Computed values

| crystal | space group | theory | remark | E_ads(dissociated N2, adjacent fragments, RPBE) [eV] |
|---|---|---|---|---|
| ThOsSi(101) | Pnma | RPBE | on (101), nearest to Os and Si | -0.47 |
| PrRhSi(210) | P2_13 | RPBE | on (210), nearest to Si | -1.78 |
| TiV2Ru5Ge2(001) | I4/mmm | RPBE | on the VGe side of (001), nearest to V | 0.37 |
| LuRu2P2(001) | I4/mmm | RPBE | on (001), nearest to P | 0.23 |